Cs1 K3 Mg2 Pb2 [Pm], point defect Li(Mg), 1 of 8 replaced by GGA-PBEsol => average DOS within approximately ±0.4 eV of the Fermi level 0.600 states/eV per atom